Within PBEsol on HSE06 geometries, Ni on Zr's site in monoclinic ZrO2 (P21/c) (charge +2, spin 1, about C1 symmetry, nucleus: Zr with 7 O at 2.03 to 2.38 Å, 2.38 Å from the atom with the most spin) (remark: a lower, rearranged state exists) is found to have an atomic spin population (Voronoi partitioning) of -0.018 electrons.